DFT results

Within rev-vdW-DF2, PbSO in P21212 (remark: doubtful: it includes the strain energy of another functional's geometry) is found to have an energy relative to the composition-weighted average of PbO2 and PbS2 in their Pbcn forms of 52.95 meV/atom.